Relaxed structures from a DFT study of Sn on As's site in Ga3AlAs4 (P-43m)

They can include metastable forms and reference structures, such as a clean host or a free molecule. Learned potentials proposed many of the starting structures, and made any amorphous part.

A periodic cell (Al6As23Ga18Sn, charge -1), relaxed in r2SCAN:
48
Lattice="-5.6712 -5.6712 5.6712 -5.6712 5.6712 5.6712 -5.6712 0 -11.3425" pbc="T T T"
As -7.102 1.439 -7.088
Ga -8.47 -2.78 -5.703
Al -5.657 0.023 -5.701
Ga -8.509 2.825 -5.661
Sn -9.94 -4.272 -4.274
As -7.051 -1.371 -4.268
As -9.923 1.413 -4.257
Ga -2.845 -0.004 -2.871
Ga -11.358 -2.777 -2.801
Ga -5.686 -2.822 -2.829
Ga -14.186 0.025 -2.817
Ga -8.506 -0.006 -2.838
Ga -11.326 2.828 -2.845
Ga -5.647 2.813 -2.849
As -9.936 -1.366 -1.376
As -4.248 -1.419 -1.422
As -12.736 1.438 -1.424
As -7.085 1.416 -1.421
As -9.91 4.219 -1.388
Ga -8.496 -2.817 -0.012
Al -11.357 0.025 0.034
Al -5.668 -0.004 -0.019
Ga -8.52 2.799 0.02
As -9.909 -4.253 1.386
As -12.738 -1.443 1.435
As -7.082 -1.401 1.416
As -4.242 1.413 1.368
As -7.088 4.229 1.411
As -9.935 1.413 1.457
Ga -5.668 -2.814 2.845
Ga -8.507 -0.006 2.848
Ga -2.822 0.027 2.8
Ga -5.654 2.8 2.804
Ga -14.142 -0.037 2.882
As -7.114 -4.26 4.213
As -4.231 -1.37 4.221
As -4.255 4.21 4.216
As -9.927 -1.42 4.259
As -12.73 1.412 4.286
As -7.085 1.416 4.252
Al -5.744 5.585 5.585
Ga -8.485 -2.822 5.664
Al -11.338 -0.007 5.692
Al -5.668 -0.003 5.668
Ga -8.532 2.806 5.678
As -7.109 -1.378 7.102
As -9.948 1.411 7.109
As -7.115 4.215 7.075

A periodic cell (Al6As23Ga18Sn, charge +1, atomic moments summing to 1.2 μB), relaxed in r2SCAN with forces of up to 0.16 eV/Å left:
48
Lattice="-5.6712 -5.6712 5.6712 -5.6712 5.6712 5.6712 -5.6712 0 -11.3425" pbc="T T T"
As -9.924 -1.418 -7.086
As -7.153 1.413 -7.036
Ga -8.36 -2.8 -5.778
Al -11.343 -0.011 -5.66
Al -5.657 0.031 -5.677
Ga -8.544 2.832 -5.639
As -7.054 -1.398 -4.26
As -9.925 1.4 -4.255
Sn -9.919 -4.219 -4.241
Ga -2.843 -0.012 -2.857
Ga -11.304 2.833 -2.871
Ga -5.644 -2.814 -2.839
Ga -8.509 -0.014 -2.846
Ga -5.649 2.811 -2.832
Ga -11.476 -2.804 -2.749
As -12.695 1.404 -1.474
As -7.051 -4.217 -1.394
As -9.929 -1.413 -1.415
As -4.246 -1.406 -1.41
As -7.095 1.411 -1.432
As -9.933 4.252 -1.41
Ga -8.505 -2.817 0.003
Al -11.322 0.016 0.005
Al -5.675 0.007 -0.008
Ga -8.495 2.819 0.007
As -9.905 -4.247 1.404
As -12.715 -1.448 1.392
As -7.088 -1.399 1.413
As -1.452 -1.438 1.444
As -9.924 1.421 1.428
As -4.252 1.417 1.397
As -7.082 4.251 1.413
Ga -5.672 -2.814 2.824
Ga -8.504 0.006 2.836
Ga -2.854 0.019 2.831
Ga -5.676 2.814 2.818
Ga -14.018 -0.111 2.938
As -7.122 -4.216 4.222
As -9.928 -1.41 4.244
As -7.078 1.412 4.261
Al -5.828 5.551 5.537
Ga -8.525 -2.814 5.672
Al -11.33 -0.008 5.679
Ga -8.517 2.817 5.662
As -7.122 -1.394 7.095
As -9.946 1.433 7.089
Ga -8.527 0.031 8.495
As -9.914 -1.425 9.906

A periodic cell (Al6As23Ga18Sn, charge +3), relaxed in r2SCAN:
48
Lattice="-5.6712 -5.6712 5.6712 -5.6712 5.6712 5.6712 -5.6712 0 -11.3425" pbc="T T T"
As -7.137 -1.433 -9.86
As -9.944 -1.457 -7.058
As -7.194 1.401 -7
Ga -8.259 -2.795 -5.838
Al -5.657 0.043 -5.667
Al -11.35 -0.017 -5.646
Ga -8.567 2.838 -5.615
Sn -9.928 -4.116 -4.258
As -7.039 -1.413 -4.255
As -9.924 1.392 -4.254
Ga -8.499 -0.016 -2.861
Ga -2.861 -0.018 -2.861
Ga -11.278 2.838 -2.891
Ga -5.638 2.81 -2.82
Ga -11.578 -2.807 -2.699
As -12.658 1.392 -1.511
As -7.045 -4.187 -1.404
As -9.904 -1.452 -1.448
As -15.571 -1.395 -1.408
As -4.245 -1.399 -1.407
As -7.092 1.411 -1.445
As -9.943 4.286 -1.437
Ga -8.499 -2.817 0.019
Al -11.295 0.009 -0.026
Al -5.679 0.015 -0.001
Ga -8.464 2.822 0.003
As -9.905 -4.235 1.405
As -12.701 -1.445 1.364
As -7.087 -1.396 1.415
As -9.912 1.422 1.404
As -4.263 1.421 1.426
As -7.08 4.274 1.416
Ga -5.677 -2.817 2.81
Ga -8.5 0.013 2.828
Ga -5.709 2.817 2.824
Ga -11.276 2.857 2.823
Ga -2.882 0.017 2.859
Ga -13.883 -0.205 3.032
As -7.131 -4.184 4.231
As -9.927 -1.401 4.243
As -7.08 1.411 4.275
Al -5.97 5.448 5.44
Ga -8.562 -2.814 5.681
Al -11.315 -0.006 5.68
Ga -8.523 2.817 5.654
As -7.143 -1.406 7.091
As -9.94 1.443 7.093
Ga -8.527 0.04 8.488

A periodic cell (Al6As23Ga18Sn, charge +3, atomic moments summing to 1.1 μB), relaxed in r2SCAN:
48
Lattice="-5.6712 -5.6712 5.6712 -5.6712 5.6712 5.6712 -5.6712 0 -11.3425" pbc="T T T"
As -7.113 1.402 -7.067
Ga -8.309 -2.65 -5.832
Al -5.632 0.042 -5.669
Ga -8.534 2.813 -5.651
Sn -9.938 -4.191 -4.268
As -9.922 1.404 -4.253
As -7.04 -1.371 -4.23
Ga -11.316 2.815 -2.864
Ga -8.494 0.024 -2.837
Ga -2.841 -0.039 -2.843
Ga -5.631 2.803 -2.815
Ga -11.533 -2.65 -2.681
As -7.088 -4.213 -1.428
As -9.891 -1.387 -1.401
As -4.253 -1.413 -1.409
As -12.737 1.406 -1.447
As -7.076 1.421 -1.423
As -9.952 4.227 -1.399
Ga -8.501 -2.823 0.02
Al -11.333 0.03 0.009
Al -5.675 -0.005 0
Ga -8.472 2.809 0.019
As -9.881 -4.246 1.424
As -12.707 -1.467 1.376
As -7.085 -1.409 1.418
As -9.916 1.42 1.426
As -4.254 1.416 1.401
As -7.079 4.259 1.414
Ga -5.67 -2.826 2.814
Ga -8.501 -0.002 2.825
Ga -2.843 0.026 2.816
Ga -11.299 2.843 2.825
Ga -5.696 2.801 2.804
Ga -13.974 -0.231 2.996
As -9.916 -1.41 4.241
As -4.283 -1.391 4.238
As -7.092 1.418 4.248
As -4.226 4.221 4.225
As -7.088 -4.214 4.257
Al -5.881 5.426 5.496
Ga -8.537 2.795 5.646
Ga -8.54 -2.827 5.676
Al -11.334 -0.025 5.664
Al -5.679 0.023 5.672
As -7.137 -1.367 7.064
As -9.965 1.426 7.076
As -7.146 4.198 7.129
Ga -8.55 0.041 8.5

A periodic cell (Al6As23Ga18Sn, atomic moments summing to 0.5 μB), relaxed in r2SCAN with forces of up to 0.12 eV/Å left:
48
Lattice="-5.6712 -5.6712 5.6712 -5.6712 5.6712 5.6712 -5.6712 0 -11.3425" pbc="T T T"
As -7.111 -1.44 -9.896
As -7.12 1.431 -7.063
Ga -8.459 -2.77 -5.768
Al -11.34 0.008 -5.672
Al -5.646 0.024 -5.685
Ga -8.508 2.828 -5.635
As -7.063 -1.386 -4.278
As -9.921 1.411 -4.253
Sn -9.882 -4.22 -4.226
Ga -2.835 -0.007 -2.853
Ga -11.458 -2.787 -2.813
Ga -5.681 -2.821 -2.837
Ga -8.503 -0.013 -2.844
Ga -11.303 2.827 -2.836
Ga -5.641 2.801 -2.841
As -15.571 -1.425 -1.422
As -9.942 -1.4 -1.415
As -4.255 -1.41 -1.418
As -12.725 1.433 -1.441
As -7.088 1.411 -1.422
As -9.908 4.212 -1.369
Ga -8.5 -2.821 -0.022
Al -11.343 0.015 0.016
Al -5.672 0.008 -0.008
Ga -8.507 2.797 0.031
As -9.895 -4.25 1.397
As -12.711 -1.455 1.425
As -7.096 -1.396 1.406
As -9.935 1.41 1.448
As -4.252 1.433 1.387
As -7.081 4.245 1.42
Ga -5.671 -2.799 2.824
Ga -8.509 0.001 2.845
Ga -2.841 0.046 2.816
Ga -5.666 2.826 2.828
Ga -14.127 -0.106 2.882
As -7.108 -4.216 4.233
As -4.25 -1.362 4.211
As -9.935 -1.409 4.25
As -12.746 1.413 4.262
As -7.087 1.426 4.259
Al -5.801 5.562 5.565
Ga -8.519 -2.802 5.67
Al -11.341 0.001 5.68
Ga -8.524 2.827 5.673
As -7.134 -1.358 7.087
As -9.954 1.429 7.096
Ga -8.519 0.05 8.512

A periodic cell (Al6As23Ga18Sn, charge +2, atomic moments summing to 1.7 μB), relaxed in r2SCAN:
48
Lattice="-5.6712 -5.6712 5.6712 -5.6712 5.6712 5.6712 -5.6712 0 -11.3425" pbc="T T T"
As -7.12 1.402 -7.07
Ga -8.348 -2.673 -5.829
Al -5.648 0.024 -5.676
Ga -8.532 2.833 -5.65
As -9.923 1.408 -4.257
Sn -9.919 -4.252 -4.247
As -7.056 -1.393 -4.23
Ga -2.854 -0.023 -2.863
Ga -11.313 2.83 -2.861
Ga -8.498 0.023 -2.84
Ga -5.638 2.813 -2.82
Ga -11.503 -2.673 -2.687
As -7.052 -4.228 -1.389
As -9.889 -1.393 -1.395
As -4.252 -1.413 -1.419
As -12.731 1.405 -1.442
As -7.077 1.418 -1.425
As -9.936 4.226 -1.391
Ga -8.493 -2.833 0.019
Al -11.329 0.023 0.019
Al -5.676 -0.007 -0.012
Ga -8.476 2.809 0.017
As -9.91 -4.249 1.407
As -12.717 -1.452 1.396
As -7.086 -1.406 1.415
As -9.908 1.416 1.43
As -4.263 1.416 1.398
As -7.085 4.255 1.414
Ga -5.68 -2.834 2.811
Ga -8.497 -0.005 2.839
Ga -2.847 0.023 2.806
Ga -11.307 2.831 2.833
Ga -5.694 2.808 2.809
Ga -14.008 -0.151 2.985
As -7.125 -4.228 4.215
As -9.92 -1.41 4.249
As -4.285 -1.393 4.225
As -4.239 4.226 4.223
As -7.09 1.417 4.254
Al -5.849 5.512 5.504
Ga -8.53 2.809 5.648
Ga -8.536 -2.838 5.666
Al -11.324 -0.019 5.685
Al -5.676 0.018 5.672
As -7.124 -1.39 7.062
As -9.938 1.423 7.088
As -7.127 4.218 7.111
Ga -8.533 0.026 8.504

A periodic cell (Al12As47Ga36Sn, charge +1, atomic moments summing to 1.2 μB), relaxed in r2SCAN with forces of up to 0.15 eV/Å left:
96
Lattice="5.6712 11.3425 5.6712 5.6712 5.6712 -11.3425 -5.6712 11.3425 -5.6712" pbc="T T T"
Ga 0.015 14.16 -14.177
As 1.441 15.546 -12.733
Ga 2.853 14.138 -11.326
Al 0.02 16.988 -11.349
Ga 2.844 19.821 -11.343
As 4.21 9.938 -9.934
As 1.41 12.733 -9.932
As -1.414 15.575 -9.936
As 4.261 15.576 -9.921
As 1.417 18.413 -9.932
As 4.25 21.253 -9.928
Ga 2.811 11.345 -8.495
Ga 5.671 14.148 -8.508
Ga 0.021 14.175 -8.53
Ga 2.845 17.002 -8.516
Ga 0.008 19.833 -8.511
Ga 5.668 19.831 -8.513
Ga 2.835 22.667 -8.509
Ga 5.555 8.574 -8.448
As 4.23 7.056 -7.067
As 1.413 9.905 -7.093
As 7.096 9.914 -7.081
As -1.383 12.728 -7.113
As 4.255 12.738 -7.087
As 1.427 15.578 -7.098
As 7.083 15.581 -7.097
As 4.257 18.413 -7.092
As 1.417 21.252 -7.092
As 7.077 21.259 -7.099
As 4.252 24.089 -7.095
Ga -2.748 14.248 -5.783
Al 11.209 16.921 -5.802
Ga -2.829 8.489 -5.657
Ga 2.818 8.499 -5.659
Al 0.006 11.312 -5.655
Al 5.66 11.325 -5.663
Ga 8.48 14.138 -5.687
Ga 2.837 14.163 -5.67
Al 0.022 17.002 -5.683
Al 5.667 16.992 -5.677
Ga 2.839 19.834 -5.683
Ga 8.479 19.835 -5.675
Al 5.664 22.668 -5.68
Ga 2.833 25.503 -5.68
As 1.423 7.053 -4.264
As 4.251 9.902 -4.253
Sn -4.248 12.721 -4.254
As 1.422 12.74 -4.259
As 7.076 12.735 -4.252
As 4.254 15.581 -4.26
As 9.901 15.557 -4.253
As 1.43 18.412 -4.264
As 7.076 18.413 -4.261
As 4.251 21.251 -4.263
As -1.376 9.868 -4.232
As -1.392 15.588 -4.246
Ga 2.86 5.67 -2.861
Ga -0.012 19.814 -2.859
Ga 2.834 22.669 -2.851
Ga 0.031 8.458 -2.825
Ga -2.743 11.276 -2.765
Ga 2.839 11.326 -2.832
Ga 0.017 14.151 -2.826
Ga 5.661 14.16 -2.837
Ga -2.837 17.002 -2.843
Ga 2.843 16.998 -2.837
Ga 8.489 16.994 -2.841
Ga 5.663 19.833 -2.84
As 1.419 4.261 -1.455
As -1.41 7.056 -1.416
As 4.266 7.067 -1.418
As 1.431 9.901 -1.418
As -1.363 12.734 -1.371
As 4.256 12.74 -1.416
As 1.426 15.585 -1.421
As 7.08 15.576 -1.425
As -1.411 18.408 -1.414
As 4.255 18.417 -1.417
As 1.425 21.233 -1.439
Al 0.005 5.648 0.001
Ga 2.843 8.479 -0.004
Al 0.031 11.311 0.021
Al 5.672 11.321 -0.006
Ga 2.838 14.159 -0.002
Al 0.003 16.987 -0.001
Al 5.667 16.991 -0.005
As 1.418 7.068 1.41
As 4.252 9.913 1.411
As 7.086 12.741 1.406
As 1.414 12.751 1.41
As 4.251 15.583 1.411
As 1.414 18.414 1.411
Ga 2.81 11.323 2.809
Ga 5.675 14.161 2.817
Ga 2.834 16.997 2.83
As 4.21 12.763 4.21

A periodic cell (Al12As47Ga36Sn, charge -1), relaxed in r2SCAN:
96
Lattice="5.6712 11.3425 5.6712 5.6712 5.6712 -11.3425 -5.6712 11.3425 -5.6712" pbc="T T T"
Ga 0.008 14.195 -14.174
As 1.435 15.581 -12.731
Al 0.001 17.018 -11.355
Ga 2.836 19.858 -11.355
Ga 2.852 8.513 -11.333
Ga 2.833 14.159 -11.334
As 4.231 9.963 -9.907
As 1.408 12.759 -9.935
As -1.413 15.607 -9.934
As 4.255 15.597 -9.933
As 1.418 18.437 -9.934
As 4.254 21.276 -9.928
Ga 2.849 5.681 -8.502
Ga 0.002 8.511 -8.508
Ga 5.638 8.552 -8.467
Ga -2.831 11.352 -8.494
Ga 2.807 11.358 -8.512
Ga 0.006 14.177 -8.533
Ga 5.666 14.176 -8.51
Ga 2.836 17.015 -8.515
Ga 5.674 19.861 -8.506
Ga 2.837 22.689 -8.502
As 4.233 7.111 -7.059
As 1.408 9.935 -7.084
As 7.071 9.964 -7.053
As -1.389 12.781 -7.11
As 4.247 12.759 -7.09
As 1.416 15.596 -7.101
As 7.081 15.593 -7.09
As 4.257 18.433 -7.094
As 1.412 21.271 -7.09
As 7.094 21.27 -7.084
As 4.256 24.11 -7.09
Ga 2.835 2.84 -5.669
Ga -2.832 8.524 -5.663
Ga 2.809 8.505 -5.664
Al -0.013 11.347 -5.67
Ga -2.795 14.223 -5.704
Ga 2.829 14.177 -5.676
Ga 8.477 14.154 -5.663
Al 0.022 17.029 -5.685
Al 5.674 17.017 -5.673
Ga 2.849 19.863 -5.676
Al 5.671 22.687 -5.679
Al 5.658 11.357 -5.649
As 1.406 7.087 -4.262
As 4.241 9.925 -4.255
Sn -4.276 12.744 -4.275
As 1.407 12.766 -4.253
As -1.382 15.636 -4.271
As 4.252 15.6 -4.259
As 9.888 15.563 -4.263
As 1.44 18.428 -4.279
As 7.091 18.432 -4.255
As 4.259 21.28 -4.254
As -1.388 9.909 -4.236
As 7.063 12.757 -4.23
Ga 2.83 5.686 -2.863
Ga 0.008 19.825 -2.865
Ga 0.009 2.841 -2.82
Ga -2.836 5.677 -2.836
Ga 0.008 8.488 -2.838
Ga 5.666 8.507 -2.842
Ga -2.799 11.318 -2.799
Ga 2.826 11.344 -2.835
Ga -0.014 14.187 -2.835
Ga 5.666 14.192 -2.822
Ga -2.837 17.002 -2.836
Ga 2.84 17.018 -2.834
As 1.408 21.234 -1.454
As 1.435 4.29 -1.44
As -1.414 7.086 -1.413
As 4.252 7.088 -1.424
As 1.409 9.926 -1.416
As -1.389 12.755 -1.388
As 4.247 12.762 -1.414
As 1.414 15.605 -1.418
As 7.088 15.609 -1.413
As -1.424 18.432 -1.423
As 4.252 18.439 -1.415
Al 0 5.664 -0.001
Ga 2.832 8.505 -0.005
Al 5.67 11.346 0.003
Al 0.012 11.351 0.012
Ga 2.836 14.189 0.002
Al -0.002 17.024 -0.002
Al 5.664 17.016 -0.001
As 1.416 7.084 1.417
As 4.252 9.922 1.41
As 1.413 12.771 1.413
As 7.087 12.761 1.42
As 4.257 15.599 1.422
As 1.416 18.438 1.416
Ga 2.817 11.345 2.817
As 4.219 12.752 4.22
Al 5.595 11.266 5.595

A periodic cell (Al12As47Ga36Sn, charge +1, atomic moments summing to 1.2 μB), relaxed in r2SCAN:
96
Lattice="5.6712 11.3425 5.6712 5.6712 5.6712 -11.3425 -5.6712 11.3425 -5.6712" pbc="T T T"
Sn 1.432 18.425 -15.576
As 1.425 15.545 -12.734
Ga 2.849 14.137 -11.327
Al 0.011 17 -11.35
Ga 2.835 19.821 -11.346
As 4.211 9.95 -9.928
As 1.409 12.737 -9.933
As -1.412 15.581 -9.941
As 4.259 15.573 -9.924
As 1.419 18.407 -9.927
As 4.25 21.247 -9.931
Ga 2.808 11.353 -8.494
Ga 0.014 14.173 -8.531
Ga 5.674 14.152 -8.508
Ga 2.84 16.994 -8.509
Ga 0.006 19.836 -8.514
Ga 5.666 19.831 -8.51
Ga 2.835 22.662 -8.508
Ga 5.682 25.489 -8.504
Ga 5.567 8.578 -8.448
As 4.228 7.071 -7.067
As 1.41 9.91 -7.093
As 7.09 9.926 -7.071
As -1.387 12.737 -7.118
As 4.254 12.743 -7.086
As 1.42 15.573 -7.093
As 7.086 15.577 -7.085
As 4.254 18.41 -7.092
As 1.416 21.249 -7.088
As 7.08 21.253 -7.094
As 4.25 24.081 -7.092
Ga -2.754 14.247 -5.771
Al 11.221 16.881 -5.788
Ga 2.817 8.502 -5.664
Al 0.005 11.326 -5.666
Al 5.664 11.336 -5.66
Ga 8.487 14.136 -5.678
Ga 2.837 14.164 -5.67
Al 0.023 17.01 -5.687
Al 5.668 16.997 -5.674
Ga 2.84 19.837 -5.68
Ga 8.484 19.841 -5.663
Al 5.666 22.668 -5.679
Ga 2.836 25.508 -5.683
As 1.422 7.062 -4.269
As -1.369 9.859 -4.259
As 4.256 9.903 -4.26
As 1.424 12.736 -4.257
As -1.388 15.601 -4.255
As 4.259 15.578 -4.259
As 1.434 18.409 -4.263
As 7.08 18.412 -4.253
As 4.255 21.252 -4.262
As 7.081 12.737 -4.241
As 9.9 15.552 -4.237
Ga 2.858 5.674 -2.863
Ga -0.004 19.807 -2.86
Ga 0.029 8.46 -2.826
Ga -2.753 11.218 -2.785
Ga 2.843 11.322 -2.839
Ga 0.011 14.152 -2.841
Ga 5.667 14.165 -2.835
Ga -2.837 16.997 -2.842
Ga 2.843 16.991 -2.841
Ga 8.495 17.002 -2.834
Ga 5.663 19.837 -2.84
Ga 2.84 22.671 -2.847
As 1.418 4.27 -1.451
As -1.415 7.064 -1.423
As 4.262 7.072 -1.421
As 1.428 9.901 -1.419
As -1.396 12.733 -1.406
As 4.255 12.739 -1.419
As 1.418 15.579 -1.423
As 7.083 15.581 -1.418
As -1.414 18.408 -1.416
As 4.254 18.412 -1.424
As 1.431 21.224 -1.44
Al -0.001 5.656 0
Ga 2.841 8.482 -0.002
Al 0.018 11.308 0.009
Al 5.673 11.326 -0.007
Ga 2.838 14.16 -0.009
Al 0 16.986 -0.004
Al 5.668 16.998 -0.009
Ga 2.842 19.817 0.007
As 1.419 7.065 1.414
As 4.261 9.907 1.412
As 1.417 12.747 1.413
As 7.094 12.74 1.408
As 4.253 15.582 1.406
As 1.415 18.406 1.413
Ga 2.822 11.312 2.819
Ga 5.682 14.168 2.811
Ga 2.835 16.993 2.831
As 4.229 12.769 4.23

A periodic cell (Al12As47Ga36Sn, atomic moments summing to 0.6 μB), relaxed in r2SCAN:
96
Lattice="5.6712 11.3425 5.6712 5.6712 5.6712 -11.3425 -5.6712 11.3425 -5.6712" pbc="T T T"
As 4.235 24.087 -12.776
As 1.406 15.551 -12.747
Al -0.016 17.001 -11.372
Ga 2.816 19.828 -11.362
Ga 2.822 14.139 -11.349
As -1.428 15.589 -9.951
As 4.207 9.946 -9.939
As 1.393 12.745 -9.946
As 4.239 15.576 -9.948
As 1.398 18.41 -9.948
As 4.234 21.256 -9.947
Ga 5.587 8.572 -8.476
Ga 2.787 11.348 -8.52
Ga -0.011 14.17 -8.539
Ga 5.649 14.156 -8.524
Ga 2.824 16.995 -8.531
Ga 8.476 16.996 -8.535
Ga 5.65 19.837 -8.526
Ga 2.815 22.668 -8.523
Ga 5.654 25.5 -8.518
As 4.217 7.084 -7.091
As 1.395 9.915 -7.105
As 7.071 9.936 -7.088
As 4.231 12.739 -7.106
As -1.413 12.765 -7.119
As 1.405 15.579 -7.112
As 7.063 15.578 -7.105
As 4.237 18.416 -7.108
As 9.883 18.421 -7.124
As 1.402 21.251 -7.102
As 7.064 21.256 -7.105
As 4.234 24.082 -7.101
Al 11.219 16.897 -5.751
Ga 2.796 8.497 -5.681
Al -0.026 11.333 -5.69
Al 5.64 11.33 -5.675
Ga 8.453 14.127 -5.683
Ga 2.819 14.165 -5.686
Ga -2.8 14.252 -5.716
Al 0.016 17.02 -5.7
Al 5.652 17.001 -5.689
Ga 2.836 19.848 -5.684
Ga 8.481 19.838 -5.682
Al 5.653 22.672 -5.685
As 1.398 7.071 -4.283
As -1.399 9.881 -4.269
As 4.231 9.901 -4.276
Sn -4.277 12.747 -4.289
As 1.401 12.738 -4.276
As 7.044 12.73 -4.256
As 9.855 15.533 -4.266
As -1.387 15.626 -4.278
As 4.239 15.583 -4.271
As 1.423 18.42 -4.287
As 7.067 18.416 -4.268
As 4.241 21.268 -4.261
Ga 2.823 5.675 -2.882
Ga -0.003 8.471 -2.851
Ga 5.659 8.493 -2.857
Ga 2.817 11.322 -2.854
Ga -0.01 14.163 -2.859
Ga 2.82 17 -2.853
Ga 8.486 17.001 -2.851
Ga -0.013 19.813 -2.873
Ga 5.651 19.837 -2.85
Ga -2.801 11.258 -2.801
Ga 5.65 14.168 -2.843
Ga 2.818 22.683 -2.837
As 1.416 4.277 -1.46
As 1.393 21.228 -1.459
As -1.429 7.069 -1.434
As 4.245 7.07 -1.444
As 1.403 9.904 -1.436
As -1.413 12.745 -1.423
As 4.235 12.741 -1.433
As 1.403 15.584 -1.433
As 7.068 15.585 -1.428
As 4.238 18.415 -1.433
Al -0.015 5.654 -0.022
Ga 2.827 8.483 -0.024
Al -0.009 11.319 -0.015
Al 5.658 11.328 -0.018
Ga 2.823 14.164 -0.017
Ga 8.492 14.166 -0.016
Al -0.017 17 -0.017
Al 5.652 16.998 -0.017
Ga 2.819 19.836 -0.015
As 1.4 7.07 1.396
As 4.239 9.91 1.395
As 1.393 12.746 1.393
As 7.073 12.744 1.401
As 4.243 15.581 1.403
As 1.401 18.416 1.402
Ga 2.826 5.657 2.815
Ga 5.669 14.165 2.825
Ga 2.821 16.996 2.82

A periodic cell (Al6As23Ga18Sn, charge +2, net moment 3 μB), relaxed in HSE06:
48
Lattice="-5.6712 -5.6712 5.6712 -5.6712 5.6712 5.6712 -5.6712 0 -11.3425" pbc="T T T"
As -7.119 1.392 -7.069
Ga -8.332 -2.657 -5.849
Al -5.646 0.028 -5.668
Ga -8.529 2.827 -5.648
As -9.923 1.404 -4.258
Sn -9.919 -4.252 -4.248
As -7.055 -1.392 -4.23
Ga -2.848 -0.024 -2.859
Ga -11.315 2.827 -2.866
Ga -8.497 0.026 -2.841
Ga -5.645 2.814 -2.821
Ga -11.517 -2.656 -2.667
As -7.049 -4.225 -1.391
As -9.884 -1.389 -1.393
As -4.249 -1.414 -1.417
As -12.727 1.398 -1.444
As -7.08 1.418 -1.421
As -9.951 4.226 -1.39
Ga -8.495 -2.839 0.021
Al -11.323 0.025 0.021
Al -5.678 -0.011 -0.014
Ga -8.483 2.812 0.015
As -9.91 -4.25 1.415
As -12.718 -1.447 1.389
As -7.085 -1.41 1.412
As -1.455 -1.446 1.445
As -9.905 1.414 1.431
As -4.271 1.416 1.392
As -7.083 4.251 1.414
Ga -5.679 -2.838 2.807
Ga -8.498 -0.011 2.84
Ga -2.856 0.027 2.803
Ga -11.303 2.833 2.831
Ga -5.689 2.812 2.814
Ga -13.997 -0.169 3.005
As -7.122 -4.225 4.22
As -9.925 -1.414 4.249
As -4.291 -1.391 4.225
As -7.089 1.415 4.251
Al -5.856 5.499 5.491
Ga -8.523 2.813 5.649
Ga -8.538 -2.838 5.666
Al -11.327 -0.021 5.684
Al -5.676 0.022 5.671
As -7.122 -1.387 7.059
As -9.94 1.424 7.078
Ga -8.534 0.032 8.497
As -9.898 -1.443 9.896

A periodic cell (Al6As23Ga18Sn, charge +1, net moment 2 μB), relaxed in HSE06:
48
Lattice="-5.6712 -5.6712 5.6712 -5.6712 5.6712 5.6712 -5.6712 0 -11.3425" pbc="T T T"
As -7.157 1.411 -7.035
Ga -8.342 -2.782 -5.798
Al -11.347 -0.007 -5.664
Al -5.664 0.03 -5.674
Ga -8.543 2.833 -5.64
As -7.054 -1.398 -4.252
As -9.926 1.401 -4.257
Sn -9.921 -4.194 -4.235
Ga -2.843 -0.01 -2.858
Ga -11.304 2.834 -2.872
Ga -8.508 -0.007 -2.843
Ga -5.645 2.811 -2.829
Ga -11.498 -2.783 -2.733
As -12.69 1.403 -1.476
As -7.055 -4.218 -1.394
As -9.922 -1.414 -1.413
As -4.245 -1.407 -1.416
As -7.086 1.411 -1.429
As -9.938 4.252 -1.408
Ga -8.505 -2.818 0.008
Al -11.316 0.016 0.001
Al -5.671 0.005 -0.008
Ga -8.491 2.82 0.003
As -9.909 -4.251 1.403
As -12.707 -1.454 1.386
As -7.086 -1.398 1.413
As -1.453 -1.44 1.445
As -9.919 1.423 1.424
As -4.257 1.417 1.403
As -7.084 4.253 1.412
Ga -5.673 -2.818 2.819
Ga -8.506 0.004 2.836
Ga -2.856 0.018 2.833
Ga -5.683 2.816 2.82
Ga -11.313 2.853 2.833
Ga -13.996 -0.138 2.953
As -7.117 -4.217 4.224
As -9.929 -1.409 4.25
As -4.26 -1.419 4.252
As -7.085 1.412 4.258
Al -5.839 5.532 5.523
Ga -8.527 -2.819 5.673
Al -11.332 -0.007 5.681
Ga -8.521 2.818 5.66
As -7.129 -1.391 7.088
As -9.942 1.429 7.09
Ga -8.523 0.031 8.497
As -9.912 -1.428 9.904

A periodic cell (Al6As23Ga18Sn, net moment 1 μB), relaxed in HSE06:
48
Lattice="-5.6712 -5.6712 5.6712 -5.6712 5.6712 5.6712 -5.6712 0 -11.3425" pbc="T T T"
As -7.113 -1.437 -9.899
As -7.124 1.426 -7.06
Ga -8.447 -2.761 -5.781
Al -5.65 0.019 -5.682
Ga -8.508 2.829 -5.638
As -7.064 -1.389 -4.271
As -9.922 1.413 -4.255
Sn -9.868 -4.204 -4.211
Ga -2.839 -0.008 -2.855
Ga -11.471 -2.772 -2.797
Ga -5.678 -2.826 -2.839
Ga -8.503 -0.006 -2.843
Ga -11.305 2.829 -2.839
Ga -5.642 2.805 -2.837
As -15.572 -1.423 -1.424
As -9.935 -1.401 -1.415
As -4.255 -1.412 -1.419
As -12.718 1.43 -1.444
As -7.085 1.411 -1.419
As -9.912 4.212 -1.37
Ga -8.502 -2.825 -0.017
Al -11.342 0.009 0.014
Al -5.67 0.006 -0.006
Ga -8.505 2.801 0.027
As -9.902 -4.252 1.4
As -12.709 -1.461 1.423
As -7.095 -1.399 1.407
As -9.931 1.409 1.44
As -4.252 1.435 1.391
As -7.081 4.248 1.418
Ga -5.671 -2.801 2.822
Ga -8.511 0 2.843
Ga -2.844 0.044 2.818
Ga -5.67 2.829 2.828
Ga -14.117 -0.118 2.89
As -7.109 -4.219 4.23
As -4.255 -1.362 4.211
As -9.933 -1.41 4.252
As -12.747 1.415 4.263
As -7.089 1.424 4.256
Al -5.807 5.558 5.558
Ga -8.518 -2.803 5.67
Al -11.342 0.003 5.678
Al -5.671 0.011 5.67
Ga -8.524 2.826 5.67
As -7.136 -1.358 7.084
As -9.952 1.427 7.095
Ga -8.516 0.05 8.512
